DFT results

DFT (r2SCAN) gives orthorhombic Ba-Ga compound BaGa (space group Pnma) a permittivity at 633 nm (ε1) of 4.0 and a permittivity at 633 nm (ε2) of 19.

DFT (r2SCAN) gives tetragonal Sc-Zn compound Sc<sub>4</sub>Zn (space group I4/mmm) a permittivity at 633 nm (ε1) of -0.15 and a permittivity at 633 nm (ε2) of 13.

DFT (r2SCAN) gives rhombohedral Sc-Ni compound Sc<sub>3</sub>Ni<sub>4</sub> (space group R-3) a permittivity at 633 nm (ε1) of -3.4 and a permittivity at 633 nm (ε2) of 19.

DFT (r2SCAN) gives Zr2NbRu (space group P4/mmm) a permittivity at 633 nm (ε1) of -1.1 and a permittivity at 633 nm (ε2) of 19.

DFT (r2SCAN) gives tetragonal SrNiGe<sub>2</sub>Si (space group I4mm) a permittivity at 633 nm (ε1) of 2.6 and a permittivity at 633 nm (ε2) of 15.

r²SCAN+rVV10 gives monoclinic WTeSe (space group C2/m) a permittivity at 633 nm (ε1) of 11 and a permittivity at 633 nm (ε2) of 7.0.

DFT (r2SCAN) gives rhombohedral Y-Mn-Ni compound YMnNi<sub>2</sub> (space group R-3m) a permittivity at 633 nm (ε1) of -4.1 and a permittivity at 633 nm (ε2) of 21.

DFT (r2SCAN) predicts that Y3Cu4P4O2 (space group I4/mmm) has a permittivity at 633 nm (ε1) of 12 and a permittivity at 633 nm (ε2) of 8.0.

DFT (r2SCAN) gives orthorhombic Y-Mg-Rh compound YMgRh (space group Pnma) a permittivity at 633 nm (ε1) of -2.4 and a permittivity at 633 nm (ε2) of 20.

DFT (r2SCAN) gives cubic perovskite RbYbF<sub>3</sub> a permittivity at 633 nm (ε1) of 2.0 and a permittivity at 633 nm (ε2) of 0.12.

DFT (r2SCAN) predicts that monoclinic Mg-Au-Zn compound Mg<sub>5</sub>Au<sub>4</sub>Zn<sub>2</sub> (space group C2/m) has a permittivity at 633 nm (ε1) of -15 and a permittivity at 633 nm (ε2) of 20.

DFT (r2SCAN) gives ZrCuAgIn (space group F-43m) a permittivity at 633 nm (ε1) of 0.93 and a permittivity at 633 nm (ε2) of 15.

DFT (r2SCAN) gives monoclinic Zr-Nb compound ZrNb<sub>4</sub> (space group C2/m) a permittivity at 633 nm (ε1) of -5.7 and a permittivity at 633 nm (ε2) of 14.

DFT (r2SCAN) predicts that orthorhombic Sr-Mg-In compound SrMgIn<sub>6</sub> (space group Amm2) has a permittivity at 633 nm (ε1) of -22 and a permittivity at 633 nm (ε2) of 21.

DFT (r2SCAN) predicts that orthorhombic Ba-Zn compound Ba<sub>3</sub>Zn<sub>4</sub> (space group Cmcm) has a permittivity at 633 nm (ε1) of -9.2 and a permittivity at 633 nm (ε2) of 14.

r²SCAN+rVV10 predicts that AgSbTe (space group C2/m) has a permittivity at 633 nm (ε1) of 15 and a permittivity at 633 nm (ε2) of 21.

DFT (r2SCAN) predicts that rhombohedral Y<sub>2</sub>Pd<sub>6</sub>B (yttrium palladium boride) (space group R-3m) has a permittivity at 633 nm (ε1) of 6.5 and a permittivity at 633 nm (ε2) of 22.

DFT (r2SCAN) predicts that tetragonal ordered LaCoSn<sub>0.5</sub>Si<sub>0.5</sub> (space group P4mm) has a permittivity at 633 nm (ε1) of 5.3 and a permittivity at 633 nm (ε2) of 14.

DFT (r2SCAN) gives monoclinic Mg-Pd-Pt compound MgPdPt<sub>3</sub> (space group P2<sub>1</sub>/m) a permittivity at 633 nm (ε1) of -8.3 and a permittivity at 633 nm (ε2) of 32.

r²SCAN+rVV10 predicts that Td-MoTe<sub>2</sub> has a permittivity at 633 nm (ε1) of 15 and a permittivity at 633 nm (ε2) of 10.

r²SCAN+rVV10 predicts that monoclinic La<sub>4</sub>As<sub>2</sub>PTe (space group P2/m) has a permittivity at 633 nm (ε1) of 9.3 and a permittivity at 633 nm (ε2) of 6.2.

DFT (r2SCAN) gives tetragonal V-Zn-Al compound VZnAl<sub>2</sub> (space group I-4m2) a permittivity at 633 nm (ε1) of 13 and a permittivity at 633 nm (ε2) of 17.

DFT (r2SCAN) predicts that tetragonal Sr<sub>2</sub>CuIO<sub>6</sub> (space group I4/m) has a permittivity at 633 nm (ε1) of 2.1 and a permittivity at 633 nm (ε2) of 5.1.

DFT (r2SCAN) predicts that orthorhombic Y-Pd-Cu compound Y<sub>2</sub>Pd<sub>5</sub>Cu<sub>5</sub> (space group Pmmm) has a permittivity at 633 nm (ε1) of -7.2 and a permittivity at 633 nm (ε2) of 17.

r²SCAN+rVV10 gives orthorhombic PdN<sub>2</sub>Se (space group Cmcm) a permittivity at 633 nm (ε1) of 0.17 and a permittivity at 633 nm (ε2) of 6.2.

DFT (r2SCAN) gives tetragonal Ca<sub>2</sub>MgRh<sub>4</sub>As<sub>3</sub> (calcium magnesium rhodium arsenide) (space group P-4m2) a permittivity at 633 nm (ε1) of -2.1 and a permittivity at 633 nm (ε2) of 17.

r²SCAN+rVV10 gives trigonal Sr-Ag-Au-Bi compound Sr<sub>2</sub>AgAuBi<sub>2</sub> (space group P3m1) a permittivity at 633 nm (ε1) of 30 and a permittivity at 633 nm (ε2) of 17.

DFT (r2SCAN) predicts that ScRhAs (space group Pnma) has a permittivity at 633 nm (ε1) of 6.9 and a permittivity at 633 nm (ε2) of 17.

DFT (r2SCAN) predicts that tetragonal Y-Sc-Ag compound YSc<sub>3</sub>Ag<sub>4</sub> (space group P4/mmm) has a permittivity at 633 nm (ε1) of -2.5 and a permittivity at 633 nm (ε2) of 6.7.

DFT (r2SCAN) gives orthorhombic Ni-Cu compound Ni<sub>5</sub>Cu (space group Cmmm) a permittivity at 633 nm (ε1) of -14 and a permittivity at 633 nm (ε2) of 20.

DFT (r2SCAN) predicts that hexagonal Th-Ni compound Th<sub>3</sub>Ni<sub>5</sub> (space group P-62m) has a permittivity at 633 nm (ε1) of 5.1 and a permittivity at 633 nm (ε2) of 22.

DFT (r2SCAN) predicts that BaRh2Ga3 (space group Cmcm) has a permittivity at 633 nm (ε1) of -5.5 and a permittivity at 633 nm (ε2) of 15.